Calculated properties

At the HSE06 level, the (010) surface of La4Br5Cl (space group C2/m) (4.0 Å film) (remark: doubtful: this k-mesh is coarse for a metal) shows an electron affinity (EA) of 2.0 eV.
At the AM05 level, the (110) surface of Cd₂OS (space group Cmc2₁) (7.0 Å thick film) (remark: doubtful: the cells may differ in a second way, such as a distortion that only some of them made, so their differences needn't come from the stated change) shows an electron affinity (EA) of 4.5 eV.
According to r²SCAN, a film, in (100) orientation, of EuZnSbF (thickness ~8 Å, Bi replacing the outermost Sb atoms) has an electron affinity (EA) of 2.8 eV.
At the BEEF-vdW level, the (110) surface of Ba₂Pt₃ (space group Cmce) (4.9 Å thick film) shows an electron affinity (EA) of 3.0 eV.